crystal	symmetry	system	functional	calculated widest band gap in the vicinity of the Fermi level [eV]	calculated highest occupied to lowest unoccupied eigenvalue gap [eV]
WMoSe3Te	#156	-	HSE06@PBE	1.104	1.104
HfSnO4	#65	bismuth at the tin position, 1-in-4 doping, with +3% equibiaxial strain parallel to (001), a {001} plane of the underlying tetragonal lattice	r2SCANh	2.182	0.000
Mg2CdZn3O6	#146	-	HSE06+D3(BJ)	2.937	2.937
LiH2N	#70	silicon at the nitrogen position, 25% Si-doped	PBE	0.682	0.527